First-principles data

At the DFT (r2SCAN) level, Eu4GeSTe4 in I4mm shows an electronic density of states near the Fermi level (within about 0.2 eV) of 1.001 states/eV per atom, a spin polarization near the Fermi level of 94.89 % and a largest local magnetic moment (spin contribution) of 6.923 Bohr magnetons. According to DFT (r2SCAN), Fe2CoAl2Ga2 in Fmmm (-1.5% biaxial strain in the (001) plane) has an electronic density of states near the Fermi level (within about 0.2 eV) of 0.365 states/eV per atom, an energy difference ΔE with respect to the unstrained lattice of 7.361 meV/atom and an average in-plane normal stress (+ tensile, − compressive) of -6.145 GPa.